Compound  Space group  Case  Theory  Remark  Surface energy γ [J/m^2]
SrAu2Ga2Sn  P-3m1  (11-20) surface, 6.8 Å film  HSE12s  doubtful: it includes the strain energy of another functional's geometry  0.6
intermetallic Mg₄La₂PtCu(010)  Amm2  8.7-Å-thick slab  hybrid DFT (HSE06)  doubtful: it includes the strain energy of another functional's geometry  1.0
La₅Se₄S(110)  I4/mmm  6.0-Å-thick slab  hybrid DFT (HSE06)  doubtful: it includes the strain energy of another functional's geometry  0.5
In₂CuPSe₂(100)  I4̄m2  10.3-Å-thick slab  DFT (LDA)  doubtful: it includes the strain energy of another functional's geometry  0.7
CdSnZn₂Te₄ (cadmium tin zinc telluride)  C2/m  (100) surface, 6.8-Å-thick slab  PET-OMat-S (machine-learned potential)  -  0.2
In₂AuPt₂La₃Mg(110)  Amm2  8.0-Å-thick slab  hybrid DFT (HSE06)  doubtful: it includes the strain energy of another functional's geometry  1.1
intermetallic HfIrIn(101̄0)  P6̄2m  15.5-Å-thick slab  r2SCAN+SOC  -  2.0
intermetallic IrRh₈(001)  I4/mmm  7.6-Å-thick slab  DFT (LDA)  doubtful: it includes the strain energy of another functional's geometry  3.3
pyrite PdN2  Pa-3  (001) surface, 9.7 Å film  MACE-MPA-0 (machine-learned potential)  doubtful: the cells may differ in a second way, such as a distortion that only some of them made, so their differences needn't come from the stated change  -0.6
intermetallic LaRuSn(001)  C2/m  19.9-Å-thick slab  hybrid DFT (HSE06)  doubtful: it includes the strain energy of another functional's geometry  0.8
intermetallic WCuAl(0001)  P3₁12  4.2-Å-thick slab  hybrid DFT (HSE06)  doubtful: it includes the strain energy of another functional's geometry  1.8
intermetallic VMn₂Al₅(100)  I4/mmm  7.6-Å-thick slab  DFT (r2SCAN)  doubtful: it includes the strain energy of another functional's geometry  1.7
CaY2Ru  P4/mmm  (110) surface, 12.0 Å film  rev-vdW-DF2  doubtful: it includes the strain energy of another functional's geometry  1.0
TaCo3  I4/mmm  (100) surface, 9.0 Å film  EAM (force field)  -  2.2
Hg₄MgSTe₄(010)  Imm2  9.1-Å-thick slab  PET-OMat-S (machine-learned potential)  -  0.1
intermetallic Rh₃Cu₇(110)  C2/m  3.5-Å-thick slab  DFT (r2SCAN)  -  2.1
SmCo2Ge2  I4/mmm  (101) surface, 3.7 Å film  PBEsol+SOC  -  1.8
intermetallic Fe₂Pt₄Pd₃(001)  C2/m  15.4-Å-thick slab  EAM (force field)  -  2.2
Mg3ZnO4  Imm2  (100) surface, 8.7 Å film  PBEsol+D3(BJ)+U  doubtful: it includes the strain energy of another functional's geometry  1.6
intermetallic CuAl₁₁(100)  C2/m  14.5-Å-thick slab  DFT (PBEsol)  -  0.9
intermetallic MoMn₂Al(110)  P4/mmm  4.2-Å-thick slab  DFT (PBEsol)  doubtful  2.3
BiMnSe₃ (bismuth manganese selenide)  P2₁/m  (010) surface, 7.3-Å-thick slab  MS1  doubtful: it includes the strain energy of another functional's geometry  0.3
KNa2P  Fm-3m  (110) surface, 10.1 Å film  HSE12s  doubtful: it includes the strain energy of another functional's geometry  0.3
Ta₂NbWC₃ (tantalum niobium tungsten carbide)  R3m  (112̄0) surface, 6.2-Å-thick slab  DFT (r2SCAN)  -  3.3